Calculated properties

The gallium–nitrogen complex (GaMg–NO) in periclase (magnesium monoxide) (charge +1, spin 1/2, about C2v symmetry, nucleus: Mg with 5 O at 2.04 to 2.13 Å and 1 N at 2.17 Å, 2.17 Å from the atom with the most spin, mean of 4 alike) was studied in DD-PBE0 on HSE06 geometries (remark: the sign means little, as η is near 1), where its quadrupole coupling eQVzz/h of ²⁵Mg equals -1.21 MHz.
Within HSE, the magnesium–zinc complex (MgAl–ZnAl) in wurtzite aluminium nitride in P63mc, No. 186 (charge +1, spin 3/2, about C1 symmetry, nucleus: Mg with 4 N at 1.98 to 2.25 Å, part of the defect, 2.25 Å from the atom with the most spin) (remark: the ground state is unsure) is found to have a quadrupole coupling eQVzz/h of ²⁵Mg of 20.3 MHz, a field-gradient asymmetry η of 0.59, a net spin on the atom (in its Voronoi cell) of 0.038 electrons, a net s spin on the atom (in its PAW sphere) of -0.005 electrons, a net p spin on the atom (in its PAW sphere) of 0.012 electrons and a net d spin on the atom (in its PAW sphere) of 0.007 electrons.
The magnesium–silicon complex (MgB–SiB) in hexagonal boron nitride (at the measured lattice, charge +1, spin 1/2, about C1 symmetry, nucleus: Mg with 4 N at 1.92 to 2.19 Å, part of the defect, 2.0 Å from the atom with the most spin) was studied in DD-PBE0 on HSE06 geometries, where its quadrupole coupling eQVzz/h of ²⁵Mg equals 11.6 MHz and its net spin on the atom (in its Voronoi cell) equals 0.003 electrons.
Within HSE, the magnesium–sulfur complex (MgSi–SC) in 4H-carborundum (4H polytype, charge +1, spin 1/2, on the quasi-cubic site of C and the quasi-cubic site of Si, about C1 symmetry, nucleus: Mg with 4 C at 2.02 to 2.57 Å and 1 S at 2.36 Å, part of the defect, 2.1 Å from the atom with the most spin) is found to have a quadrupole coupling eQVzz/h of ²⁵Mg of -20.3 MHz, a field-gradient asymmetry η of 0.69, a net spin on the atom (in its Voronoi cell) of 0.050 electrons, a net s spin on the atom (in its PAW sphere) of -0.003 electrons, a net p spin on the atom (in its PAW sphere) of 0.020 electrons and a net d spin on the atom (in its PAW sphere) of 0.007 electrons.
Within PBEsol on HSE06 geometries, Mg on Hf's site next to Mg on Hf's site in HfO2 in Pca21 (charge -1, spin 1/2, about C1 symmetry, nucleus: Mg with 6 O at 2.05 to 2.30 Å, part of the defect, 3.19 Å from the atom with the most spin) (remark: this charge is never the stable one; the electron may be partly the host's own) is found to have a quadrupole coupling eQVzz/h of ²⁵Mg of -6.95 MHz and a net spin on the atom (in its Voronoi cell) of 0.009 electrons.
Within PBEsol on HSE06 geometries, Al on C's site next to Mg on C's site in C in Fd-3m (charge 0, spin 1/2, about Cs symmetry, nucleus: Mg with 9 C at 1.82 to 2.09 Å and 1 Al at 2.16 Å, part of the defect, 3.59 Å from the atom with the most spin) is found to have a quadrupole coupling eQVzz/h of ²⁵Mg of 8.83 MHz and a net spin on the atom (in its Voronoi cell) of 0.010 electrons.
The magnesium–tungsten complex (MgHf–WHf) in hafnium zirconate in Pc, No. 7 (polar orthorhombic phase, Hf and Zr in alternate (001) planes, charge +1, spin 1/2, about C1 symmetry, nucleus: Mg with 6 O at 2.03 to 2.38 Å, part of the defect, 2.1 Å from the atom with the most spin) was studied in HSE, where its quadrupole coupling eQVzz/h of ²⁵Mg equals 4.32 MHz, its field-gradient asymmetry η equals 0.17, its net spin on the atom (in its Voronoi cell) equals -0.004 electrons, its net s spin on the atom (in its PAW sphere) equals -0.001 electrons and its net p spin on the atom (in its PAW sphere) equals -0.001 electrons.